Q: What does optB86b-vdW on r2SCAN geometries give for migration of the Ru interstitial in cubic NbC (Fm-3m) (remark: not checked against measurements)?
A: The 3D migration barrier is 1.02 eV and the E<sub>sol</sub> of Ru at the highest saddle point (μ_Ru = E<sub>bulk</sub>) is 8.86 eV.

Task: estimate the rev-vdW-DF2 result for diffusion of the Al self-interstitial along the coincidence interface of Al3Sc(111) with two sheets of graphene (3:16 coincidence cell, 30° rotation, graphene strained 1.8% and 1.8%) (remark: the same calculation in r2SCAN missed its lab check; an idealized interface).
Answer: migration energy along [10-1] 0.35 eV, migration energy along [-12-1] 0.35 eV, excess migration barrier over bulk for the easiest direction 0.30 eV and migration barrier in the easiest direction minus the bulk's, plus the segregation energy -2.26 eV